Task: estimate the a collision-limit estimate on PBE0-D3(BJ) result for the gas-phase reaction TeHEt → TeH + Et (remark: not checked against measurements; spin-orbit coupling is treated only roughly).
Answer: log10 of an upper bound on the high-pressure rate constant in s⁻¹ (200 °C) -5.1, log10 of an upper bound on the high-pressure rate constant in s⁻¹ (300 °C) -1.2 and log10 of an upper bound on the high-pressure rate constant in s⁻¹ (400 °C) 1.6

Task: estimate the a collision-limit estimate on ωB97M(2)//PBE0-D3(BJ) result for the gas-phase reaction Li(iPr-fmd) → Li + iPr-fmd (iPr-fmd: N,N'-diisopropylformamidinato) (remark: not checked against measurements).
Answer: log10 of an upper bound on the high-pressure rate constant in s⁻¹ (200 °C) -24.6, log10 of an upper bound on the high-pressure rate constant in s⁻¹ (300 °C) -17.3 and log10 of an upper bound on the high-pressure rate constant in s⁻¹ (400 °C) -12.2

Task: estimate the a collision-limit estimate on PBE0-D3(BJ) result for the gas-phase reaction BiMe2(NHtBu) → BiMe2 + NHtBu (remark: not checked against measurements).
Answer: log10 of an upper bound on the high-pressure rate constant in s⁻¹ (200 °C) -2.8, log10 of an upper bound on the high-pressure rate constant in s⁻¹ (300 °C) 1.1 and log10 of an upper bound on the high-pressure rate constant in s⁻¹ (400 °C) 3.9

Task: estimate the a collision-limit estimate on ωB97M-V//PBE0-D3(BJ) result for the gas-phase reaction InMe2(NEt2) → InMe(NEt2) + Me (remark: not checked against measurements).
Answer: log10 of an upper bound on the high-pressure rate constant in s⁻¹ (200 °C) -11.5, log10 of an upper bound on the high-pressure rate constant in s⁻¹ (300 °C) -6.3 and log10 of an upper bound on the high-pressure rate constant in s⁻¹ (400 °C) -2.6

Q: What does a collision-limit estimate on ωB97M(2)//PBE0-D3(BJ) give for the gas-phase reaction NiCl2(tmeda) → NiCl2 + tmeda (tmeda: tetramethylethylenediamine) (remark: not checked against measurements)?
A: The log10 of an upper bound on the high-pressure rate constant in s⁻¹ (200 °C) is -7.6, the log10 of an upper bound on the high-pressure rate constant in s⁻¹ (300 °C) is -3.0 and the log10 of an upper bound on the high-pressure rate constant in s⁻¹ (400 °C) is 0.2.

Q: What does a collision-limit estimate on ωB97M(2)//PBE0-D3(BJ) give for the gas-phase reaction W(CO)5(NH3) → W(CO)5 + NH3 (remark: not checked against measurements)?
A: The log10 of an upper bound on the high-pressure rate constant in s⁻¹ (200 °C) is 1.8, the log10 of an upper bound on the high-pressure rate constant in s⁻¹ (300 °C) is 4.6 and the log10 of an upper bound on the high-pressure rate constant in s⁻¹ (400 °C) is 6.5.

Q: What does a collision-limit estimate on PBE0-D3(BJ) give for the gas-phase reaction Cu(nacnac)(NMe3) → Cu(nacnac) + NMe3 (nacnac: N,N'-dimethyl-2,4-pentanediiminato) (remark: not checked against measurements)?
A: The log10 of an upper bound on the high-pressure rate constant in s⁻¹ (200 °C) is 10.0, the log10 of an upper bound on the high-pressure rate constant in s⁻¹ (300 °C) is 11.5 and the log10 of an upper bound on the high-pressure rate constant in s⁻¹ (400 °C) is 12.5.

Q: What does a collision-limit estimate on r2SCAN-D4//PBE0-D3(BJ) give for the gas-phase reaction P(iPr)3 → P(iPr)2 + iPr (remark: not checked against measurements)?
A: The log10 of an upper bound on the high-pressure rate constant in s⁻¹ (200 °C) is -5.6, the log10 of an upper bound on the high-pressure rate constant in s⁻¹ (300 °C) is -1.1 and the log10 of an upper bound on the high-pressure rate constant in s⁻¹ (400 °C) is 2.1.